Calculated properties

We ran r²SCAN+rVV10 on the short-circuited TiN(111)/Pca2_1-Hf₀.₅Zr₀.₅O₂(001)/TiN(111) heterostructure with each electrode terminated by its Ti plane (8 cation planes thick, ordered alloy, rock-salt TiN strained to fit the film, abrupt single-domain model, polarization counted from cubic fluorite, with 1/2 N added for each outermost cation at its top interface, at the bottom electrode) (remark: this method missed its lab check; a band edge is near the Fermi level in r2SCAN+rVV10, so carriers may spill into the film; electrons in the film probably pin an interface's barrier; includes any change in the interface's bonding) and found that its change in the electron barrier on polarization switching (pointing away from the electrode minus toward it) is 0.48 eV.
We ran r²SCAN with HSE06 band edges on a Niᵢ center in cubic yttrium sesquioxide (Δμi = 0 for all elements, relative to the elemental phases) (remark: a lower state may be missing; not checked against measurements) and found that its formation energy with Fermi level in mid gap is 2.50 eV and its most stable charge with Fermi level in mid gap is 1 e.